Computed values

Q: What does r²SCAN+rVV10 give for Ag1 Cs1 Cu1 Te4 V1 (Pna2_1, No. 33)?
A: The formation energy is -0.51 eV per atom.

Task: estimate the r²SCAN+U result for O6 Sr3 W1 (P4_3, No. 78).
Answer: formation energy -2.98 eV per atom

Task: estimate the DFT-r2SCAN result for B1 Re2 Ta1 (I-4, No. 82).
Answer: formation energy -0.29 eV per atom

Task: estimate the r²SCAN+U result for Fe1 Mo1 O3 (P-1, No. 2).
Answer: formation energy -1.75 eV per atom

Task: estimate the DFT-r2SCAN result for Ge3 La5 N1 (P6_3/mcm, No. 193).
Answer: formation energy -1.07 eV per atom

In the lab, B2 Ta1 (hexagonal, P6/mmm) shows a formation enthalpy of -52 kcal/mol.
Q: What does DFT-PBEsol give for B2 Ta1 (R-3m, No. 166)?
A: The formation energy is -0.72 eV per atom.

Task: estimate the DFT-r2SCAN result for LaNb7O19 (P321).
Answer: formation energy -3.01 eV per atom

Q: What does DFT-r2SCAN give for GaAl3Se6 (P3)?
A: The formation energy is -0.92 eV per atom.

Task: estimate the DFT-r2SCAN result for Au1 Cd1 Pd2 (P4/mmm, No. 123).
Answer: formation energy -0.35 eV per atom

Task: estimate the r²SCAN+rVV10 result for Na2 S5 Si2 (Cmcm, No. 63).
Answer: formation energy -1.06 eV per atom

In experiments on As1 Bi1 O4 (phase not stated), the formation enthalpy is -1.3736 eV/atom (298.15 K).
Task: estimate the DFT-r2SCAN result for As1 Bi1 O4 (I4_1/amd, No. 141).
Answer: formation energy -1.41 eV per atom

Task: estimate the DFT-r2SCAN result for Be3 Co5 Ge1 Si1 (R3m, No. 160).
Answer: formation energy -0.32 eV per atom

Task: estimate the SCAN result for Al10 Li5 N20 Nb3 V2 (P2_1, No. 4).
Answer: formation energy -1.35 eV per atom

Task: estimate the r²SCAN+rVV10 result for Ge2 O6 Sb1 (P4_2/mnm, No. 136).
Answer: formation energy -1.61 eV per atom

Q: What does DFT-r2SCAN give for Ca1 Pb5 (Cmmm, No. 65)?
A: The formation energy is -0.24 eV per atom.

Q: What does DFT-r2SCAN give for Ag2 Mg1 Si1 Te4 (Pc, No. 7)?
A: The formation energy is -0.35 eV per atom.

Task: estimate the DFT-r2SCAN result for S5 Sc2 Zr1 (C2/m, No. 12).
Answer: formation energy -2.03 eV per atom

Task: estimate the DFT-r2SCAN result for B1 In2 La6 (Fm-3m, No. 225).
Answer: formation energy -0.38 eV per atom

Task: estimate the r²SCAN+rVV10 result for Hg1 Mg2 Se3 (Cc, No. 9).
Answer: formation energy -1.03 eV per atom

Q: What does r²SCAN+U give for Ca1 O4 V2 (C222_1, No. 20)?
A: The formation energy is -2.80 eV per atom.

Task: estimate the DFT-r2SCAN result for Cu1 Nb3 S6 Sn1 (P6_3, No. 173).
Answer: formation energy -0.99 eV per atom

Task: estimate the MS2 result for Be1 K1 Zn12 (Fm-3c, No. 226).
Answer: formation energy -0.06 eV per atom

Task: estimate the HSE06+D3 result for W2MoSe4S2 (R3m).
Answer: formation energy -0.73 eV per atom

Q: What does r²SCAN+U give for Fe1 Mn2 O3 (P2, No. 3)?
A: The formation energy is -1.79 eV per atom.

Q: What does r²SCAN+U give for La1 Mg1 O5 V1 (P2_1/c, No. 14)?
A: The formation energy is -3.08 eV per atom.

Task: estimate the r²SCAN+rVV10 result for Ga1 Ge1 Na1 Se4 (I-4, No. 82).
Answer: formation energy -0.70 eV per atom

Q: What does DFT-r2SCAN give for Cs2 Ga1 Te4 Tl1 (C2, No. 5)?
A: The formation energy is -0.77 eV per atom.

Task: estimate the r²SCAN+rVV10 result for K2 Ni1 P2 (Cmcm, No. 63).
Answer: formation energy -0.58 eV per atom

Task: estimate the r²SCAN+rVV10 result for BiSbPo (P3m1).
Answer: formation energy -0.03 eV per atom

Q: What does DFT-r2SCAN give for As4 Ga6 O15 (P-1, No. 2)?
A: The formation energy is -1.71 eV per atom.

Task: estimate the DFT-r2SCAN result for Br4 Cl2 Ge1 Hf1 (P1, No. 1).
Answer: formation energy -1.38 eV per atom

Task: estimate the DFT-HSE06 result for Al1 N4 Re1 Zn1 (I-4, No. 82).
Answer: formation energy -0.25 eV per atom